Simulation summary

## V(N(CH3)2)4(g) + H(g) → V(CH3NCH2)(N(CH3)2)3(g) + H2(g)
transition-state theory with Eckart tunneling on ωB97M-V//ωB97X-D3(BJ) results
remark: not checked against measurements
log10 per-collision reaction probability (HPL, 100 °C): -3.0
log10 per-collision reaction probability (HPL, 200 °C): -2.8
log10 per-collision reaction probability (HPL, 300 °C): -2.5
log10 per-collision reaction probability (HPL, 400 °C): -2.4